Simulation summary

- Sn4S2TeSe [Pm, no. 6]: PET-OMAD-S (machine-learned potential) V/N 26.2 Å3/atom
- Al2Ga5SbAs6 [R3m, no. 160]: GFN1-xTB (tight binding) V/N 24.0 Å3/atom
- Si3C2Ge [Cmc21, no. 36]: PET-OMAD-S (machine-learned potential) E_form 0.09 eV/atom
- YIn4As3N8 [P3m1, no. 156]: PBEsol theoretical density 6.022 g cm⁻³, average nearest-neighbor distance 2.088 angstrom, unit cell dimension a 3.663 angstrom, c 21.00 angstrom, mean bond length between the As site and its 4 nearest neighbours 2.089 angstrom